1. RbBiIn2Cl6 [R3]: DFT-HSE06 formation energy -1.2 eV/atom